When LaIr2CdBi2 (space group P-4m2) is calculated with DFT-PBEsol, the net magnetic moment μ is 0.00 μB/atom.
When RuNaO2 (space group C2/m, no. 12) is calculated with SCAN (remark: the magnetic order is undecided), the net magnetic moment μ is 0.25 μB/atom.
We ran DFT-r2SCAN on B31 rhodium germanide and found that its net magnetic moment μ is 0.00 μB/atom.
When AgBaP3 (space group R-3m, no. 166) is calculated with DFT (LDA), the net magnetic moment μ is 0.00 μB/atom.
When GaInCuAgTe4 (space group I-4, no. 82) is calculated with HSE06+D3, the net magnetic moment μ is 0.00 μB/atom.
When Hf3Te4 (space group P63/m, no. 176) is calculated with r2SCAN+rVV10, the net magnetic moment μ is 0.00 μB/atom.
When LiY2MgSn2Bi2 (space group P-4m2) is calculated with DFT-r2SCAN, the net magnetic moment μ is 0.00 μB/atom.
When CsSbH (space group C2/m) is calculated with r2SCAN+rVV10, the net magnetic moment μ is 0.00 μB/atom.